Calculated properties

At the PBEsol level, Zr2Fe2In in #127 shows a DOS near EF (about ±0.4 eV) of 0.942 states/eV per atom, a degree of spin polarisation around EF of -19.12 % and a maximum spin magnetic moment on a single atom of 1.552 μ_B.
According to HISS, indium substituting for cobalt (In_Co) in Co3Si in #194 (substitution level 1/18) has a DOS near EF (about ±0.4 eV) of 0.325 states/eV per atom.